PBEsol predicts that ordered Ge0.75Sn0.25 [Cm, monoclinic] has a volume of 25.7 Å³ per atom.